Computed values

When SnNbMoO6 in P42nm is calculated with r2SCAN+U, the mean Bader basin volume (Sn) is 9.9 Å³, the mean Bader basin volume (Nb) is 9.0 Å³, the mean Bader basin volume (Mo) is 12.5 Å³ and the mean Bader basin volume (O) is 12.9 Å³.